DFT results

Si(100)-(2×1) with every dimer capped by one OH and one H, the OH groups aligned on one side of the row, N atom (in a molecule with no bond to the surface; bonded to H and 2 C) of intact adsorbed imidazole, adsorbate coverage of 0.85 per nm²
functional: PBEsol ΔSCF on r²SCAN+rVV10 geometries
remark: not checked against measurements; the surface is metastable, as it has a lower form
core-level N 1s binding-energy shift (relative to N bonded to H and 2 C in gaseous imidazole): -0.62 eV

Si3N4/GaN (polar faces), N atom (bonded to 4 Ga at 1.94 to 1.99 Å; 3.1 Å from the defect's centre; 6.0 Å into the GaN from the interface at the N face (000-1) of GaN) at an N vacancy (charge 0; spin moment 1 μB; 6.0 Å into the GaN from the interface at the N face (000-1) of GaN) in a stack
functional: PBEsol ΔSCF on HSE06 geometries
remark: atoms' shifts narrowly missed their lab check; one small model of the interface; the mean of any spin-split line
ΔE_B(N 1s) with respect to the mean E_B inside the GaN without the defect: -0.01 eV